Calculated properties

Within rev-vdW-DF2 with HSE06 band edges, interstitial N in zinc-blende GaSb (F-43m) (with the pure elements as reservoirs) (remark: an unsure finite-size correction; a lower state may be missing; not checked against measurements) is found to have a formation energy for E_F in the middle of the band gap of 2.34 eV and an equilibrium charge state for a mid-gap Fermi level of -1 e.